According to PBEsol ΔSCF on r²SCAN+rVV10 geometries, an Al atom (in CH4Al; bonded to H and C, and to 2 O of the surface) of reacted AlMe (turned into CH4Al (with H from the slab, on O)) on hydroxylated α-Al2O3(0001), with 15.3 bridging OH per nm² (coverage 0.73 per nm²) (remark: its lab check passed, but had no case like this; other products may be lower) has an Al 2p3/2 binding energy shift relative to the substrate peak of 0.07 eV.